First-principles data

[r2SCAN+SOC] Cu2Ca2AsSb in #187 (remark: doubtful: the average over energy may be far from the value at the Fermi level itself, and can even change the other way): electronic density of states near the Fermi level (within about 0.4 eV) = 0.225 states/eV per atom
[r2SCAN meta-GGA] In8Mg in #139 (remark: doubtful): electronic density of states near the Fermi level (within about 0.4 eV) = 0.444 states/eV per atom
[vdW-DF3-opt1] In9Mg2Sr in #123, C(i)×, 24-atom cell: electronic density of states near the Fermi level (within about 0.4 eV) = 0.438 states/eV per atom
[r2SCAN meta-GGA] Ni7PtGe8 in #8: electronic density of states near the Fermi level (within about 0.4 eV) = 0.310 states/eV per atom